Simulation summary

Fe1 Ni2 O4 (Fd-3m, No. 227) | r2SCAN+U | interband contribution to ε2 at 3 eV 2.8 | interband contribution to ε2 at 5 eV 5.2